Computed values

rSCAN run on trigonal Ta2Mo2Si2BC5 (space group P3m1), distant dopant pair finished: density of states N(E) averaged over approximately EF ± 0.4 eV = 0.452 states/eV per atom
r2SCAN meta-GGA run on triclinic Cs2Rb2AgAu3S2Se2 (space group P1) finished: electron effective mass m* = 0.38 m0
r2SCAN+D4 run on Li2BaSiTe4 (space group I-42m), neutral Si-on-Li antisite, 32-atom cell, from the pure elements finished: formation enthalpy = 4.07 eV
AM05 run on monoclinic Ti2WCu4Al (space group P2_1/m) finished: density of states N(E) averaged over approximately EF ± 0.4 eV = 0.673 states/eV per atom